Q: What does r²SCAN give for Ta5NbN6 (Pmm2)?
A: The energy of formation is -1.36 eV/atom.